Calculated properties

r2SCAN predicts that SrNi5P2 in C2/m has an incompressibility of 125 GPa. r2SCAN+rVV10 gives BaTh2S5 in P2_1/c an incompressibility of 71 GPa. r2SCAN+rVV10 gives Bi4Sb3Te in P-3m1 an incompressibility of 37 GPa. r2SCAN gives Ni6Si2B in P-62m an incompressibility of 235 GPa.